First-principles data

In2K2O6Pb (C2/m) by hybrid DFT (HSE06) -> calculated band gap 3.1 eV
Al3FeY2 (R-3m) by DFT (r2SCAN) -> calculated band gap 0.0 eV
Ag2HgS2SiTe2 (C2) by hybrid DFT (HSE06) -> calculated band gap 1.1 eV
AlCa3Sb3 (Pnma) by hybrid DFT (HSE06) -> calculated band gap 0.8 eV; vs experiment: band gap 0.65 eV
AsGaSZn (R3m) by hybrid DFT (HSE06) -> calculated band gap 2.0 eV
CdAl4Sb4S (R3m) by hybrid DFT (HSE06) -> calculated band gap 1.4 eV
rubidium tetrathiotungstate (Pnma) by hybrid DFT (HSE06) -> calculated band gap 2.8 eV
AlGeLiS4 (I-4) by hybrid DFT (HSE06) -> calculated band gap 3.9 eV
SiSnTe3 (P-31m) by hybrid DFT (HSE06) -> calculated band gap 0.0 eV
ZrTiAs (I4/mmm) by OFR2 -> calculated band gap 0.0 eV
KO8V4 (I4/m) by DFT (r2SCAN) -> calculated band gap 0.0 eV
GeNaO5Sb (C2/c) by hybrid DFT (HSE06) -> calculated band gap 4.1 eV